Calculated properties

band alignment in G0W0 (on r2SCAN's bands) gives the (100) surface of Cs2AuI5 in I4mm (remark: about 0.4 eV less on a face of like energy) a minimum band offset relative to Si (G0W0) of -0.34 eV.